## alpha-quartz SiO2 (P3221), vacancy of O next to a vacancy of Si, charge -1, spin 1/2, about C1 symmetry, nucleus: Si with 4 O at 1.60 to 1.62 Å, 6.52 Å from the atom with the most spin
HSE06 results
remark: the isotropic part lacks core polarization
principal ²⁹Si hyperfine value (smallest in size): -1.11 MHz
principal ²⁹Si hyperfine value (middle in size): -1.19 MHz
principal ²⁹Si hyperfine value (largest in size): -2.42 MHz

## a-Al2O3/a-InGa3Zn2O8 interface with a nearby oxygen vacancy, site with 1 Ga, 2 In and 1 Zn neighbors in amorphous InGa3Zn2O8, 6.3 Å away from interface 1, electron chemical potential at the a-InGa3Zn2O8 VBM, with respect to O2 molecules
r2SCAN results
remark: one site in one model; not checked against measurements
formation energy (charge 0): 3.49 eV

## Mo (Im-3m, #229), off-center substitutional O at the Mo site
LAK + defect scattering theory results
residual resistivity in the dilute limit: 9.90 μΩ cm per at.%

## amorphous InGaZnO4 (cooled at 270 K/ps), Zn atom (bonded to 4 O; 3.31 Å from the defect) at an O vacancy (charge +2; the missing O was bonded to 1 In and 2 Zn; nearest metals Zn at 1.9 Å, Zn at 2.3 Å, In at 2.4 Å, Zn at 3.3 Å and In at 3.3 Å)
HSE06 on r2SCAN geometries results
remark: such values missed their lab check; a learned potential made the glass
quadrupole coupling C_Q of ⁶⁷Zn: 12.9 MHz

## Ru(CH2) adsorbate on Ru(0001)
RPBE//rev-vdW-DF2 results
remark: the same calculation in rev-vdW-DF2 missed its lab check
formation energy (against Ru(s), CH4(g) and H2(g)): 2.24 eV

## Rh⁺ production in the gas phase through e⁻ + RhCl → Rh⁺ + Cl + 2e⁻
ωB97M-V//ωB97X-D3(BJ) results
remark: not checked against measurements; an atom's spin-orbit lowering may be too small
thermochemical threshold energy at 0 K: 10.84 eV

## single Hf_Si defect 6.1 Å beneath the Si-terminated CoSi2(111) surface
RPBE on rescaled rev-vdW-DF2 geometries results
remark: the same calculation in rev-vdW-DF2 missed its lab check on pure metals; the thin clean slab is slightly more stable with its upper planes slid
substitution energy (Hf taken from solid Hf, Si returned to solid Si): 0.43 eV

## amorphous In-Ga-Zn oxide (In:Ga:Zn = 5:1:3), Ga atom (neighbours O at 1.80, 1.86 and 1.87 Å; H at 1.70 Å; nearest metal In at 2.95 Å; 1.7 Å from the defect) at an O vacancy holding one H (charge +1; as H on metal; the missing O was bonded to 2 In, 1 Ga and 1 Zn; nearest metals Ga at 2.0 Å, In at 2.3 Å, In at 2.5 Å, Zn at 2.5 Å and In at 3.4 Å)
HSE06 on r2SCAN geometries results
remark: such values missed their lab check; a learned potential made the glass
quadrupole coupling C_Q of ⁷¹Ga: -19.5 MHz
field-gradient asymmetry η: 0.66

## surface decomposition of SiHI2* to SiHI* + I* on the Si termination of TiSi2(111) in the C54 phase
optB88-vdW//rev-vdW-DF2 results
remark: the same calculation in rev-vdW-DF2 missed its lab check
activation barrier from the adsorbed reactant: 0.07 eV

## bare Cu(111), reaction MeSO3H → CH3O3S* + H* (by C-H scission; MeSO3H = methanesulfonic acid), 0.88 nm² cell
optB88-vdW//r2SCAN+rVV10 results
remark: not checked against measurements
reaction energy (from the separated reactants to the adsorbed products, with the surface annealed): 0.05 eV

## threefold-coordinated Ge atom with three Ge neighbors close to the interface of Ge(001) with nitrided GeO2, 0.9 Å into the Ge from interface 2, total charge 0, reaction: Ge• + H2 → Ge-H + H
HISS + transition-state theory with a kT/h prefactor results
remark: one path at one site in one model; the released atom ends up bonded, not free; not checked against measurements
log10 of the zero-point-corrected forward rate per second (at 125 °C): -5.2
log10 of the zero-point-corrected forward rate per second (at 400 °C): 2.5
log10 of the zero-point-corrected reverse rate per second (at 125 °C): 5.7
log10 of the zero-point-corrected reverse rate per second (at 400 °C): 8.8

## cubic AlAs, gold at the aluminum position (AuAl), μ_i = μ_i(pure element) for every species
rev-vdW-DF2 with HSE06 band edges results
remark: not checked against measurements
formation energy with Fermi level in mid gap: 2.65 eV
most stable charge with Fermi level in mid gap: -1 e

## MgIn3 (Pm-3m)
PBEsol results
remark: not checked against measurements
electron-phonon coupling constant λ: 0.528
transport electron-phonon coupling constant λ_tr: 0.465
logarithmic average phonon energy ω_log: 7.84 meV

## atomic Ni overlayer on NiSi(111) with both Ni and Si exposed, A = 1.16 nm²
optB88-vdW//rev-vdW-DF2 results
remark: not checked against measurements; the surface itself rearranges; at best metastable in rev-vdW-DF2; may be far too high, as forms that rebuild the surface were set aside
mean formation energy per adsorbate (18.1 per nm², against Ni(s)): -0.01 eV
mean formation energy per adsorbate (23.3 per nm², against Ni(s)): 0.06 eV

## bare Ge(001)-2×1, band of the rock of SiH3 bonded to Si (2 modes per cell) at the reacting site after the step Si2H6(g) → Si2H5* + H* (at neighbouring atoms of two dimers in one row (bare Ge and bare Ge)), simulation cell of 2.6 nm²
PBEsol results
remark: not checked against measurements; the product may have lower forms
infrared intensity (per cell, field normal to the surface): 4.6 km/mol

## Hf0.5Zr0.5O2 (polar orthorhombic, Pca2_1) co-doped with Al on 6.25% and Ge on 3.12% of cation sites, with charge-compensating vacancies on 1.56% of the O sublattice, zero external stress, single Zr15Hf14Al2GeO63 SQS cell, concerted ferroelectric switching by O migration across the cation layers via Pbcm
r2SCAN+rVV10 results
mean travel of the anions relative to the cations: 0.825 Å
effective charge of an anion over its travel: -2.02 e